| crystal | system | theory | remark | result |
|---|---|---|---|---|
| gaseous Bi(OH) | name: hydroxobismuth | ωB97X-D3(BJ) | - | vibrational zero-point energy 0.325 eV |
| gaseous GaH2I | name: dihydridoiodogallium | ωB97X-D3(BJ) | - | vibrational zero-point energy 0.383 eV |
| gaseous CoCp(CO)(PH3) | name: carbonyl(cyclopentadienyl)(phosphine)cobalt | ωB97X-D3(BJ) | - | vibrational zero-point energy 3.338 eV |
| gaseous Hf(OEt)4 | name: tetraethoxohafnium | ωB97X-D3(BJ) | - | vibrational zero-point energy 7.653 eV |
| gaseous RuCpCl(CO)⁺ | doublet, cation of: carbonylchloro(cyclopentadienyl)ruthenium | ωB97X-D3(BJ) | - | vibrational zero-point energy 2.595 eV |
| gaseous Si(O)H(OH)⁻ | doublet, anion of: hydrido(hydroxo)oxosilicon | ωB97X-D3(BJ) | - | vibrational zero-point energy 0.653 eV; min. harmonic vib. freq. 216 cm^-1; ω_max (harmonic) 3867 cm^-1 |
| gaseous CoCp(C2H4)⁺ | quartet, cation of: (cyclopentadienyl)(ethylene)cobalt | ωB97X-D3(BJ) | - | vibrational zero-point energy 3.761 eV |
| gaseous IrO⁻ | triplet, anion of: iridium monoxide | ωB97X-D3(BJ) | - | vibrational zero-point energy 0.061 eV; harmonic wave number ν̃_harm 981 cm^-1 |
| gaseous Zr(NCO)4⁻ | doublet, anion of: tetrakis(isocyanato)zirconium | ωB97X-D3(BJ) | - | vibrational zero-point energy 1.399 eV |
| gaseous BH(NMe2)⁺ | singlet, cation of: (dimethylamido)hydridoboron | ωB97X-D3(BJ) | - | vibrational zero-point energy 2.582 eV |
| gaseous GeH2(CF3)⁺ | singlet, cation of: dihydrido(trifluoromethyl)germanium | ωB97X-D3(BJ) | - | vibrational zero-point energy 0.787 eV; min. harmonic vib. freq. 109 cm^-1; ω_max (harmonic) 2287 cm^-1 |
| gaseous PtOCl⁺ | triplet, cation of: chlorooxoplatinum | ωB97X-D3(BJ) | - | vibrational zero-point energy 0.093 eV |
| gaseous CpH⁺ | doublet, cation of: cyclopentadiene | ωB97X-D3(BJ) | - | vibrational zero-point energy 2.536 eV |
| gaseous ZrCpH3⁻ | doublet, anion of: (cyclopentadienyl)trihydridozirconium | ωB97X-D3(BJ) | - | vibrational zero-point energy 2.674 eV |
| gaseous GeEtCl⁺ | doublet, cation of: chloro(ethyl)germanium | ωB97X-D3(BJ) | - | vibrational zero-point energy 1.790 eV |
| gaseous WO3⁺ | doublet, cation of: tungsten trioxide | ωB97X-D3(BJ) | - | vibrational zero-point energy 0.227 eV |
| gaseous ScCl2Br⁻ | doublet, anion of: bromodichloroscandium | ωB97X-D3(BJ) | - | vibrational zero-point energy 0.074 eV |
| gaseous MeCp | name: methylcyclopentadienyl radical | ωB97X-D3(BJ) | - | vibrational zero-point energy 2.933 eV |
| gaseous Sn(SiH3)3⁺ | singlet, cation of: tris(silyl)tin | ωB97X-D3(BJ) | - | vibrational zero-point energy 2.032 eV |
| gaseous BCl2(NH2)⁻ | doublet, anion of: aminodichloroborane | ωB97X-D3(BJ) | the ion is at best metastable | vibrational zero-point energy 0.855 eV; min. harmonic vib. freq. 197 cm^-1; ω_max (harmonic) 3655 cm^-1 |
| gaseous Ru(CO)4(PH3)⁻ | doublet, anion of: tetracarbonyl(phosphine)ruthenium | ωB97X-D3(BJ) | the ion is at best metastable | vibrational zero-point energy 1.598 eV |
| gaseous GeH2Br⁺ | singlet, cation of: bromogermyl radical | ωB97X-D3(BJ) | - | vibrational zero-point energy 0.433 eV |
| gaseous ZnH(OSiMe3)⁺ | doublet, cation of: hydrido(trimethylsiloxo)zinc | ωB97X-D3(BJ) | - | vibrational zero-point energy 3.255 eV |
| gaseous TeMe2⁺ | doublet, cation of: dimethyltellurium | ωB97X-D3(BJ) | - | vibrational zero-point energy 1.999 eV |